First-principles data

| Crystal | Case | Functional | r(Ru–F) [Å] | Ru–O bond length for the oxo ligand [Å] | Ruthenium–hydroxide bond length [Å] | Ru–OH2 bond length [Å] |
|---|---|---|---|---|---|---|
| [RuO₂F(OH)(H₂O)]⁰(aq) | trigonal bipyramidal, triplet | B3LYP-D4/C-PCM with no outer waters | 1.933 | 1.710 | 1.867 | 2.115 |